crystal	space group	case	method	work function φ [eV]
Yb$_{3}$Pd$_{2}$Ga$_{9}$	Immm	(001) surface, outermost layer Yb, subsurface 2 Ga	DFT (r2SCAN)	3.52